## rhombohedral HgInPSe (R3m)
r2SCAN+SOC results
formation enthalpy: -0.35 eV atom⁻¹

## CuInSiSe4 (I-4)
PBEsol results
formation enthalpy: -0.41 eV atom⁻¹

## Na3ScO3 (Pm-3m)
HSE06 results
formation enthalpy: -2.14 eV atom⁻¹

## LuAlBr6 (C2)
r2SCAN+D3(BJ) results
formation enthalpy: -1.86 eV atom⁻¹